Simulation summary

We ran PET-OMat-S (machine-learned potential) on LiTlSSe (space group Cc) and found that its incompressibility is 30 GPa.